DFT results

crystal	symmetry	case	functional	remark	result
Ag1 Cu1 In4 Sn4	Amm2	-	HISS	-	DOS within ~0.4 eV of E$_{F}$ 0.385 states/eV per atom
Se3 Sn1 Tl1	P$\bar{3}$1m	-	rVV10	without LO-TO splitting	top zone-centre optical mode 215 cm^-1
Mg5 Pd1 Sn1	P4/mmm	-	PET-MAD-S 1.6 (machine-learned potential)	-	lowest zone-centre optic mode frequency (negative when imaginary) 97.61 cm^-1
cupric oxide	P4$_{2}$/mmc	+2.4% uniaxial strain along [001]	DFT-r2SCAN	-	average Poisson strain -1.044 %